Calculated properties

formula & space group & case & method & remark & result & measured \\
\hline
Ga$_7$PAs$_4$Sb$_2$ & R3m & - & r²SCAN & without LO-TO splitting & top zone-centre optical mode 354 cm-1 & - \\
Hf$_2$Mn & I4/mmm & - & mBEEF & - & ΔE$_f$ -0.03 eV/atom & - \\
Pb2Si3Ge3 & Cm & - & LDA & doubtful: it includes the strain energy of another functional's geometry & energy of mixing ΔE$_{mix}$ (reference states: PbSi$_3$ and PbGe$_3$, both in space group C2/m) 14.90 meV/atom & - \\
V$_4$GeSiN$_2$ & P$\bar{6}$m2 & - & LDA (VWN) & - & density of states N(E) averaged over approximately E$_F$ ± 0.2 eV 0.835 states/eV per atom & - \\
KSmSe$_2$ & R$\bar{3}$m & at p = 1 GPa & PBEsol & - & unit cell dimension a 4.234 Å; length of lattice vector c 22.21 Å; density 5.019 g cm⁻³; nearest-neighbor distance averaged over all atoms 2.985 Å; minimum distance from Sm to its nearest neighbors 2.895 Å; largest Sm–ligand distance in the first coordination shell 2.895 Å & - \\
Sc$_2$InAl$_2$N$_5$ & C2/m & biaxially strained by +2% in the (001) plane, cell otherwise fixed & PBEsol & without LO-TO splitting & top zone-centre optical mode 686 cm-1 & - \\
Tl$_2$ZrF$_6$ & P$\bar{3}$m1 & biaxially strained by +3% in the (0001) plane & PBEsol & - & lowest ω$_{opt}$(Γ) (< 0 if imaginary) -41.00 cm-1; average high-frequency dielectric constant 2.998; static refractive index n(0) averaged over directions 1.732; extraordinary minus ordinary refractive index -0.042 & - \\
Pd$_5$Ge$_7$ & I4mm & - & SevenNet-l3i5 (machine-learned potential) & - & lowest ω$_{opt}$(Γ) (< 0 if imaginary) 12.55 cm-1 & - \\
TaTiVN$_3$ & P3 & - & r²SCAN & - & electron-phonon resistivity at 300 K 36.5 micro-ohm cm & - \\
MoPt$_2$Cu & P4/mmm & - & r²SCAN & without LO-TO splitting & top zone-centre optical mode 237 cm-1 & - \\
ZnSe & P4$_2$/mnm & - & LDA & - & calculated bandgap energy 1.36 eV & ZnSe (cubic (Td)): band gap 2.82 eV (single crystal, direct) \\
HfOHI & R-3m & - & LDA & - & calculated bandgap energy 2.17 eV & - \\